Simulation summary

* BeCdHg2Zn4Se4Te4 in Fmm2: RPBE (remark: doubtful: it includes the strain energy of another functional's geometry) CdHgZn2Se2Te2–BeHgZn2Se2Te2 mixing energy (Pmm2 endmembers as reference) 4.859 meV per atom